DFT results

Formula & Space group & Case & Functional & Result \\
\hline
orthorhombic CsO & Immm & (001)-plane biaxial strain: +2.4%, cell clamped out of plane & r²SCAN & energy difference ΔE with respect to the unstrained lattice 4.539 meV/atom; avg. in-plane stress (+ = tension) 1.253 GPa \\
trigonal ordered Ga0.5Al0.5N & P3m1 & (0001)-plane biaxial strain: +2.4%, cell clamped out of plane & RPBE & energy difference ΔE with respect to the unstrained lattice 16.91 meV/atom; avg. in-plane stress (+ = tension) 9.603 GPa \\
cubic PtZrGe & F-43m & -3% strain along [110], no Poisson relaxation & PBEsol & energy difference ΔE with respect to the unstrained lattice 14.57 meV/atom; uniaxial normal stress (compression negative) -8.113 GPa \\
alpha-GeTe & - & +1.5% equibiaxial strain in (0001) & rSCAN & energy difference ΔE with respect to the unstrained lattice 3.390 meV/atom; avg. in-plane stress (+ = tension) 1.342 GPa \\
zinc-blende ZnS & F-43m & +1.5% uniaxial strain along [111] & MACE-MPA-0 (machine-learned potential) & energy difference ΔE with respect to the unstrained lattice 1.617 meV/atom; uniaxial normal stress (compression negative) 1.715 GPa \\
YScAlN3 & P3m1 & -2% biaxial strain in the (0001) plane & SevenNet-l3i5 (machine-learned potential) & energy difference ΔE with respect to the unstrained lattice 11.40 meV/atom; avg. in-plane stress (+ = tension) -8.092 GPa \\
zinc-blende InP & - & +1% equibiaxial strain in (111) & Vashishta (force field) & energy difference ΔE with respect to the unstrained lattice 2.038 meV/atom; avg. in-plane stress (+ = tension) 1.275 GPa \\
zinc-blende GaAs & F-43m & -2.4% uniaxial strain along [110] & bond-order (force field) & energy difference ΔE with respect to the unstrained lattice 4.486 meV/atom; uniaxial normal stress (compression negative) -2.626 GPa \\